{"compound": "monoclinic Rb3PaPu2Se6", "space_group": "No. 12", "method": "r2SCAN+rVV10", "magnetic moment [Bohr magnetons per atom]": 1.00}
{"compound": "monoclinic BiGa2AlSe6", "space_group": "No. 15", "method": "r2SCAN+rVV10", "shortest Ga–Se distance [Å]": 2.33, "shortest Al–Se distance [Å]": 2.40, "shortest Bi–Se distance [Å]": 2.80}
{"compound": "triclinic MnH3C7O3", "space_group": "No. 2", "method": "r2SCAN+rVV10", "number of 2p electrons per oxygen atom in filled states": 4.4, "occupied O 2p band center relative to the valence band maximum [eV]": -5.98}
{"compound": "trigonal RbK2ScV2O8", "space_group": "No. 164", "method": "r²SCAN", "number of 3d electrons per vanadium atom in filled states": 3.0, "occupied V 3d band center relative to the valence band maximum [eV]": -2.87, "number of 2p electrons per oxygen atom in filled states": 4.9, "occupied O 2p band center relative to the valence band maximum [eV]": -1.81}